Calculated properties

With transition-state theory on HSE06-D3(BJ)//r2SCAN+rVV10, we obtain for the reaction O-H* + Hf(MeCp)2Me2 → O-Hf(MeCp)2Me* + CH4 (Hf(MeCp)2Me2 = dimethylbis(methylcyclopentadienyl)hafnium) at a full inhibitor layer of (dimethylamino)trimethylsilane (bound by SiMe3(NMe2) + H* → SiC3H9* + C2H7N; 2.8 per nm²), less one molecule per cell, on a-SiO₂ with an OH site density of 4.1 sites/nm² (1.45 nm² surface unit cell, gas-phase pressure of 10 Pa) (remark: not checked against measurements; one patch of a glass that a learned potential made; the slab has a lower form; with estimated vibrations) a log10 of the net rate per site in s⁻¹, ignoring competing reactions (150 °C) of -6.5, a log10 of the net rate per site in s⁻¹, ignoring competing reactions (250 °C) of -5.7 and a log10 of the net rate per site in s⁻¹, ignoring competing reactions (350 °C) of -5.1.
With transition-state theory on r2SCAN+rVV10, we obtain for the reaction [C3H7O]* + Hf(NMe2)4 → NMe2* + [C3H7O]Hf(NMe2)3 (Hf(NMe2)4 = tetrakis(dimethylamido)hafnium) at a full inhibitor layer of isopropanol (bound by iPrOH → C3H7O* + ½ H2; 3.8 per nm²), less one molecule per cell, on bare Ru(0001) (1.57 nm² cell, gas at 10 Pa) (remark: not checked against measurements; from a constrained structure, not a true saddle; the top may be a constrained point on the way into the layer; with estimated vibrations) a log10 of the net rate per site in s⁻¹, ignoring competing reactions (150 °C) of -0.8, a log10 of the net rate per site in s⁻¹, ignoring competing reactions (250 °C) of -1.9 and a log10 of the net rate per site in s⁻¹, ignoring competing reactions (350 °C) of -2.5.
Calculations on the reaction O-H* + MoCl5 → O-MoCl4* + HCl at a full inhibitor layer of (dimethylamino)trimethylsilane (bound by SiMe3(NMe2) + H* → SiC3H9* + C2H7N; 2.0 per nm²), less one molecule per cell, on β-Si3N4(0001) with 6.0 OH and 6.0 NH per nm² (1.50 nm² cell, gas at 10 Pa) with transition-state theory on HSE06-D3(BJ)//r2SCAN+rVV10 (remark: not checked against measurements; from a constrained structure, not a true saddle; the slab has a lower form; with estimated vibrations) yield a log10 of the net rate per site in s⁻¹, ignoring competing reactions (250 °C) of 0.5, a log10 of the net rate per site in s⁻¹, ignoring competing reactions (400 °C) of 0.8 and a log10 of the net rate per site in s⁻¹, ignoring competing reactions (550 °C) of 0.6.
Calculations on the reaction O-H* + Ru(tmm)(CO)3 → O-Ru(CO)3(tmm·H)* (Ru(tmm)(CO)3 = tricarbonyl(trimethylenemethane)ruthenium) at a full inhibitor layer of bis(dimethylamino)dimethylsilane (bound by SiMe2(NMe2)2 + H* → SiC4H12N* + C2H7N; 1.8 per nm²) on amorphous Al2O3 with 7.2 OH per nm² (1.11 nm² cell, gas at 10 Pa) with transition-state theory on rev-vdW-DF2//r2SCAN+rVV10 (remark: not checked against measurements; an unconfirmed saddle; one patch of a glass that a learned potential made; the product can fall back, so it assumes a further step that takes 1 s; the slab has a lower form; with estimated vibrations) yield a log10 of the net rate per site in s⁻¹, ignoring competing reactions (150 °C) of -26.0, a log10 of the net rate per site in s⁻¹, ignoring competing reactions (250 °C) of -23.7 and a log10 of the net rate per site in s⁻¹, ignoring competing reactions (350 °C) of -22.2.
Calculations on the reaction Hf(NMe2)4 → Hf(NMe2)3* + NMe2* (Hf(NMe2)4 = tetrakis(dimethylamido)hafnium) at a full inhibitor layer of bis(dimethylamino)dimethylsilane (bound by SiMe2(NMe2)2 → SiC4H12N* + C2H6N*; 1.3 per nm²) on W (110), bare (1.48 nm² surface unit cell, gas-phase pressure of 10 Pa) with transition-state theory on rev-vdW-DF2//r2SCAN+rVV10 (remark: not checked against measurements; an unconfirmed saddle; the inhibitors move aside, over an unknown barrier; the product can fall back, so it assumes a further step that takes 1 s; with estimated vibrations) yield a log10 of the net rate per site in s⁻¹, ignoring competing reactions (150 °C) of -32.5, a log10 of the net rate per site in s⁻¹, ignoring competing reactions (250 °C) of -30.1 and a log10 of the net rate per site in s⁻¹, ignoring competing reactions (350 °C) of -28.4.
Calculations on the reaction O-H* + HfCl4 → O-HfCl3* + HCl at a full inhibitor layer of acetic acid (bound by AcOH + OH* → C2H3O2* + H2O; 6.7 per nm²), less one molecule per cell, on a-HfO₂ with an OH site density of 6.7 sites/nm² (1.19 nm² surface unit cell, gas-phase pressure of 10 Pa) with transition-state theory on HSE06-D3(BJ)//r2SCAN+rVV10 (remark: not checked against measurements; from a constrained structure, not a true saddle; one patch of a glass that a learned potential made; with estimated vibrations) yield a log10 of the net rate per site in s⁻¹, ignoring competing reactions (150 °C) of -7.9, a log10 of the net rate per site in s⁻¹, ignoring competing reactions (250 °C) of -3.9 and a log10 of the net rate per site in s⁻¹, ignoring competing reactions (350 °C) of -1.4.